Calculated properties

AFQMC on cohesion (with the RPA's size correction) gives Mg2TiNbO5N (space group P1) an auxiliary-field QMC cohesive energy E_coh of 6.09 eV atom⁻¹ and a proportion of the cohesion energy arising from correlation effects of 41 %.
AFQMC on cohesion (with the RPA's size correction) predicts that BeCN2 (space group P21/c) has an auxiliary-field QMC cohesive energy E_coh of 5.76 eV atom⁻¹ and a proportion of the cohesion energy arising from correlation effects of 36 %.
AFQMC on cohesion (with the RPA's size correction) predicts that B (space group Pnnm) has an auxiliary-field QMC cohesive energy E_coh of 5.95 eV atom⁻¹ and a proportion of the cohesion energy arising from correlation effects of 27 %. Measurements on B (phase not stated) find a cohesive energy of 562.7 kJ/mol (enthalpy of atomisation).
AFQMC on cohesion (with the RPA's size correction) predicts that CdCN2 (space group R-3m) has an auxiliary-field QMC cohesive energy E_coh of 4.52 eV atom⁻¹ and a proportion of the cohesion energy arising from correlation effects of 44 %.
AFQMC on cohesion (with the RPA's size correction) gives ZnScGaZrN4 (space group R3m) an auxiliary-field QMC cohesive energy E_coh of 5.48 eV atom⁻¹ and a proportion of the cohesion energy arising from correlation effects of 43 %.
AFQMC on cohesion (with the RPA's size correction) predicts that Be3Zn3P4 (space group Pmm2) has an auxiliary-field QMC cohesive energy E_coh of 3.13 eV atom⁻¹ and a proportion of the cohesion energy arising from correlation effects of 45 %.
AFQMC on cohesion (with the RPA's size correction) predicts that Sc4ZrO2N4 (space group C2/m) has an auxiliary-field QMC cohesive energy E_coh of 6.76 eV atom⁻¹ and a proportion of the cohesion energy arising from correlation effects of 37 %.
AFQMC on cohesion (with the RPA's size correction) predicts that Mg2ScN2H (space group R3m) has an auxiliary-field QMC cohesive energy E_coh of 4.32 eV atom⁻¹ and a proportion of the cohesion energy arising from correlation effects of 38 %.
AFQMC on cohesion (with the RPA's size correction) predicts that LiScO2 (space group I4_1/amd) has an auxiliary-field QMC cohesive energy E_coh of 6.03 eV atom⁻¹ and a proportion of the cohesion energy arising from correlation effects of 31 %.
AFQMC on cohesion (with the RPA's size correction) gives TiGe2O6 (space group C2/c) an auxiliary-field QMC cohesive energy E_coh of 5.51 eV atom⁻¹ and a proportion of the cohesion energy arising from correlation effects of 41 %.
AFQMC on cohesion (with the RPA's size correction) gives zinc-blende AlP (space group F-43m) an auxiliary-field QMC cohesive energy E_coh of 4.31 eV atom⁻¹ and a proportion of the cohesion energy arising from correlation effects of 38 %. Measurements on it find a cohesive energy of 4.26 eV per atom.
AFQMC on cohesion (with the RPA's size correction) gives Au3GaO4 (space group P-1) an auxiliary-field QMC cohesive energy E_coh of 3.66 eV atom⁻¹ and a proportion of the cohesion energy arising from correlation effects of 63 %.